Computed values

Formula; Space group; Method; Remark; Energy relative to the composition-weighted average of Y3PtAg2 and Y3PdAg2 in their P4/mmm forms [meV atom⁻¹]
Y6PdPtAg4; I4/mmm; LDA; doubtful: it includes the strain energy of another functional's geometry; -3.497